{"compound": "Cd2TaAlB8", "space_group": "#191", "method": "r2SCAN", "mass density [g cm⁻³]": 7.089, "average nearest-neighbor distance [Å]": 2.029, "length of lattice vector a [Å]": 3.057}
{"compound": "Pt3Cd2Cu", "space_group": "#164", "method": "r2SCAN", "mass density [g cm⁻³]": 15.20, "average nearest-neighbor distance [Å]": 2.732, "length of lattice vector a [Å]": 2.878, "mean distance d_avg of the 12 nearest atoms from the Cd site [Å]": 2.866}
{"compound": "BeMg3Se2Te2", "space_group": "#25", "method": "PBEsol", "bulk elastic modulus [GPa]": 47}
{"compound": "Cd2HgSSe2", "space_group": "#36", "method": "PBEsol", "bulk elastic modulus [GPa]": 54}
{"compound": "HfSnO4", "space_group": "#119", "method": "PBEsol", "static k value": 10.6}
{"compound": "LaCoNiP2", "space_group": "#119", "system": "ε_biax = +1% in the (001) plane", "method": "r2SCAN", "length of lattice vector a [Å]": 3.845, "mass density [g cm⁻³]": 6.516, "average nearest-neighbor distance [Å]": 2.425, "minimum first-shell distance around La [Å]": 3.148, "d_max from La to its first coordination shell [Å]": 3.351}
{"compound": "Sc2AlGaW2O12", "space_group": "P-3", "method": "GW (G0W0@r2SCAN)", "computed band gap [eV]": 3.93}
{"compound": "Mg2CdSc6In3", "space_group": "C2/m", "method": "HSE06", "remark": "without LO-TO splitting", "top zone-centre optical mode [cm-1]": 284}